DFT results

Ba2CaGa6 (P6/mmm) / r2SCAN / formation energy: -0.57 eV/atom
Na2PdSn3 (P4/mmm) / r2SCAN+rVV10 / formation energy: -0.32 eV/atom
Ge3Li7Zn5 (Fmm2) / r2SCAN / formation energy: -0.31 eV/atom
Tl3SbS3 (R3m) / r2SCAN / formation energy: -0.44 eV/atom
MgNbNi2Sb2 (P-4m2) / r2SCAN / formation energy: -0.40 eV/atom
As5Sn4Y (I4/m) / r2SCAN / formation energy: -0.31 eV/atom
Br2CSc2 (R-3m) / rev-vdW-DF2 / formation energy: -1.38 eV/atom
NaLi2As (P63/mmc) / r2SCAN / formation energy: -0.64 eV/atom
BaBi3Rh (I4mm) / r2SCAN / formation energy: -0.51 eV/atom
NaHfF5 (Pnma) / r2SCAN / formation energy: -3.81 eV/atom
lithium metavanadate (LiVO3) (C2/m) / r2SCAN+rVV10 / formation energy: -2.53 eV/atom
GaK2SbSe4 (C2) / r2SCAN / formation energy: -0.88 eV/atom
lithium azide (LiN3) (R-3m) / r2SCAN / formation energy: -0.12 eV/atom [measured: LiN3 (C2/m): formation enthalpy = 10.8 kJ/mol (298 K)]
I3IrY3 (P63/mcm) / r2SCAN+rVV10 / formation energy: -1.08 eV/atom
Br2ClK (P4/nmm) / r2SCAN+rVV10 / formation energy: -1.12 eV/atom
As2BaInRb (Cmc21) / HSE06 / formation energy: -0.79 eV/atom
zinc indium telluride (ZnIn2Te4) (I-42m) / r2SCAN / formation energy: -0.50 eV/atom
Pt3V2Se8 (Pbam) / r2SCAN / formation energy: -0.61 eV/atom
AsGeSe (Cmc21) / r2SCAN+D4 / formation energy: -0.16 eV/atom
L21-AlNi2Ti / PBE / formation energy: -0.62 eV/atom
Y2AsTe (R-3m) / r2SCAN+rVV10 / formation energy: -1.77 eV/atom
Ca2BeI6 (Cm) / r2SCAN+rVV10 / formation energy: -1.36 eV/atom
Hg3HfCl6 (P-1) / rev-vdW-DF2 / formation energy: -1.26 eV/atom
magnesium germanium nitride (MgGeN2) (I-42d) / HSE06 / formation energy: -0.60 eV/atom
Ba3SSi (Pnma) / r2SCAN+rVV10 / formation energy: -1.20 eV/atom
calcium thioaluminate (CaAl2S4) (I-4) / PBEsol / formation energy: -1.38 eV/atom
ClF4H4K (I-42m) / r2SCAN+rVV10 / formation energy: -1.77 eV/atom
Cs2CuScCl6 (Fm-3m) / r2SCAN+rVV10 / formation energy: -2.13 eV/atom
Li2P2Th (P-3m1) / HSE06+D3 / formation energy: -1.23 eV/atom
CaNi2Pt3 (P6/mmm) / r2SCAN / formation energy: -0.50 eV/atom
Li3Si (P63/mmc) / r2SCAN / formation energy: -0.13 eV/atom
CoH6K3O6 (R-3c) / r2SCAN+rVV10 / formation energy: -1.38 eV/atom